Calculated properties

DFT-HSE06 predicts that C on O's site next to Zn on Al's site in α-Al2O3 (space group R-3c) (charge 0, spin 1/2, about C1 symmetry, nucleus: Al with 5 O at 1.85 to 1.99 Å and 1 C at 2.04 Å, 2.04 Å from the atom with the most spin) (remark: this charge is never the stable one; the isotropic part lacks core polarization) has a ²⁷Al Fermi contact coupling A_iso of 48.4 MHz and a ²⁷Al anisotropic hyperfine constant b (A∥ = a + 2b) of 7.12 MHz.
DFT-HSE06 gives Cd_Al in wurtzite AlN (charge +1, spin 1, about C1 symmetry, nucleus: Al with 4 N at 1.88 to 1.90 Å, 1.9 Å from the atom with the most spin, mean of 2 alike) (remark: the isotropic part lacks core polarization) a ²⁷Al Fermi contact coupling A_iso of -10.3 MHz and a ²⁷Al anisotropic hyperfine constant b (A∥ = a + 2b) of 0.42 MHz.
DD-PBE0 on HSE06 geometries gives an Al_Hf-W_Hf pair in ordered Hf0.5Zr0.5O2 (space group #7) (polar orthorhombic phase, Hf and Zr in alternate (001) planes, charge 0, spin 1/2, about C1 symmetry, nucleus: Al with 6 O at 1.89 to 2.13 Å, part of the defect, 3.76 Å from the atom with the most spin) (remark: the isotropic part lacks core polarization) a ²⁷Al Fermi contact coupling A_iso of -0.28 MHz and a ²⁷Al anisotropic hyperfine constant b (A∥ = a + 2b) of 0.37 MHz.